Computed values

At the AM05 level, WC (space group P6_3/mmc, no. 194) shows a N(E) within ~0.2 eV of EF of 0.515 states/eV per atom.
At the PBEsol level, HfMo3N4 (space group C2/m, no. 12) (-2% [001] uniaxial strain) shows a N(E) within ~0.2 eV of EF of 0.361 states/eV per atom, an E_strain of 5.706 meV per atom and an axial stress under uniaxial loading (tensile positive) of -9.000 GPa.
According to r2SCAN, a sheet of MoTe2 (+3.2% biaxial strain in its plane) (remark: doubtful: the average over energy may be far from the value at the Fermi level itself, and can even change the other way) has a N(E) within ~0.2 eV of EF of 0.189 states/eV per atom.
At the HSE06 level, Sc3S4 (space group Cmmm, no. 65) shows a N(E) within ~0.2 eV of EF of 0.208 states/eV per atom.
According to MGGAC, ZrPtSe3Te (space group Cm, no. 8) (at 0.5 GPa) has a N(E) within ~0.2 eV of EF of 0.115 states/eV per atom.
At the PBEsol level, Sc4Fe (space group I4/m, no. 87) (+3% [001] uniaxial strain) shows a N(E) within ~0.2 eV of EF of 1.099 states/eV per atom, an E_strain of 6.758 meV per atom and an axial stress under uniaxial loading (tensile positive) of 3.355 GPa.
According to r2SCAN, CaYCu2Ga (space group Imm2, no. 44) (in the unit cell of CaYIr2Ga) has a N(E) within ~0.2 eV of EF of 0.544 states/eV per atom.
According to PBEsol, FePd2Ni5 (space group I4/mmm, no. 139) (at 3 GPa) has a N(E) within ~0.2 eV of EF of 0.919 states/eV per atom, a spin polarization P close to the Fermi level of -56.34 %, a maximum atom-resolved spin moment of 2.804 μ_B, an E_MCA (positive: easy axis, negative: easy plane) of -0.040 meV per atom, a magnetocrystalline anisotropy energy per unit volume (positive values favor an easy axis) of -0.563 MJ/m³ and an orbital moment m_orb of the most strongly magnetic element of 0.049 μ_B.